According to SCAN, Ni2MgTe3 (space group P6322, hexagonal) (+1.6% biaxial strain parallel to (0001), zero out-of-plane strain) has an average DOS within approximately ±0.4 eV of the Fermi level of 0.600 states/eV per atom. At the DFT (LDA) level, MoW2SiC4 (space group P3m1, trigonal) (ordered P3m1 structure with 30% unlike-atom pairs) (remark: doubtful: it includes the strain energy of another functional's geometry) shows an E_f of 0.39 eV atom⁻¹. At the MACE-MPA-0 (machine-learned potential) level, ordered Cs2PdTe1.5Se0.5 (space group Cmc21, orthorhombic) (ordered Cm structure with 50% unlike-atom pairs) shows a volume per atom of 38.2 A^3/atom. According to DFT-PBEsol, GaIn2SbAs4 (space group I-42m, tetragonal) has an E_f of -0.02 eV atom⁻¹. According to DFT-HSE06, infinite-layer CuSrO2 (P = 4 GPa) has a theoretical band gap of 0.00 eV. When CuSrO2 (phase not stated) at ambient pressure is measured, the optical gap is 1.8 eV (charge-transfer gap). According to DFT (LDA), Ni4Al3 (space group I4/mmm, tetragonal) (keeping the Ti3Ni4 lattice) has an average DOS within approximately ±0.2 eV of the Fermi level of 0.662 states/eV per atom. According to EV93, SiNbO4 (space group I-4m2, tetragonal) has an average DOS within approximately ±0.2 eV of the Fermi level of 0.583 states/eV per atom. At the DFT-PBEsol level, Pt3Hf2 (space group Cmcm, orthorhombic) shows an E_f of -1.12 eV atom⁻¹. At the DFT-HSE06 level, MoK2OCl5 (space group I4mm, tetragonal) shows an E_f of -1.66 eV atom⁻¹. At the M08-HX level, Mg3Zn5S6Se2 (space group P3m1) (on the lattice of Cd3Zn5S6Se2) shows a theoretical band gap of 5.04 eV. According to DFT-PBEsol, PdHfZr2Si4 (space group Pm, monoclinic) (under uniaxial strain of +1.2% in the [100] direction) has a theoretical band gap of 0.00 eV. At the PET-OMat-S (machine-learned potential) level, Ni5Pt2Fe7 (space group P4/mmm, tetragonal) shows a G_VRH of 91.31 GPa, a modulus of elasticity (Hill average) of 230.0 GPa, a C11 of 322.0 GPa, a C12 of 27.39 GPa, a C13 of 120.1 GPa and a C33 of 259.2 GPa.